Simulation summary

Q: What does PBE0-D3(BJ)//ωB97X-D3(BJ) give for the gas-phase dissociative ionization e⁻ + 1-C4F8 → CF2CFCF2CF2⁺ + F + 2 e⁻ (parent molecule: octafluoro-1-butene)?
A: The thermodynamic threshold (T = 0 K) is 13.75 eV.

Task: estimate the B2GP-PLYP-D3(BJ)//ωB97X-D3(BJ) result for the gas-phase dissociative electron attachment e⁻ + PtOBr2 → PtBr2 + O⁻ (remark: not checked against measurements; a ground state's spin is unsure).
Answer: thermodynamic threshold (T = 0 K) 1.27 eV

Task: estimate the PBE0-D3(BJ)//ωB97X-D3(BJ) result for the gas-phase dissociative electron attachment e⁻ + BH(OtBu) → B(OtBu) + H⁻ (remark: not checked against measurements).
Answer: thermodynamic threshold (T = 0 K) 1.87 eV

Task: estimate the B2GP-PLYP-D3(BJ)//ωB97X-D3(BJ) result for the gas-phase ion-pair formation e⁻ + Rh(SiH3)(CO) → Rh(CO)⁺ + SiH3⁻ + e⁻ (remark: not checked against measurements).
Answer: thermodynamic threshold (T = 0 K) 9.79 eV